Computed values

crystal & symmetry & functional & bulk modulus K [GPa] \\
\hline
CrTiCN & Pmmm & MACE-MPA-0 (machine-learned potential) & 204 \\
NiCu$_4$ & No. 166 & MEAM (force field) & 151 \\
SnCdZn$_4$O$_6$ & No. 8 & SevenNet-l3i5 (machine-learned potential) & 98 \\
BeCdZnTe$_3$ & No. 156 & SevenNet-0+D3(BJ) (machine-learned potential) & 47 \\
W$_3$Nb & No. 65 & DFT-PBEsol & 287 \\
TiSiO4 & C2 & MACE-MPA-0 (machine-learned potential) & 29 \\
Sc$_2$CS & No. 160 & PET-MAD-S 1.6 (machine-learned potential) & 79 \\
Mg$_2$TiSiO$_6$ & No. 8 & rigid-ion Morse (force field) & 123 \\